r2SCAN+D3(BJ)-ATM run on CaPdCd (Pnma) finished: density of states within about 0.4 eV of the Fermi level = 0.400 states/eV per atom
r2SCAN run on tetragonal BaYSe2F (P4/mmm), Sr replacing Y (Sr_Y), 1 out of 8 (remark: doubtful) finished: substitution energy = 2.6 eV
r2SCAN run on monoclinic Ir3PtNi4Si8 (Pm), neutral Ni interstitial (Ni_i), 32 atoms per supercell finished: density of states within about 0.4 eV of the Fermi level = 0.232 states/eV per atom
r2SCAN+rVV10 run on orthorhombic MgTi4N5 (Immm), (010) face, 8.4 Å slab finished: work function = 2.8 eV